Calculated properties

harmonic transition-state theory on optB88-vdW//rev-vdW-DF2 gives the reaction cyclo[C(CH2CH3)(O)CCCCH]* → CH3CH2C(C)(O)CHCC* on Ru(10-15) (remark: the same calculation in rev-vdW-DF2 missed its lab check on barriers; the barrier may be too low, as DFT didn't follow the whole path) a log10 k_fwd (s⁻¹) at 200 °C of 10.5, a log10 k_fwd (s⁻¹) at 300 °C of 11.0, a log10 k_fwd (s⁻¹) at 400 °C of 11.4 and a log10 k_r (s⁻¹) for the reverse reaction at 300 °C of 1.8.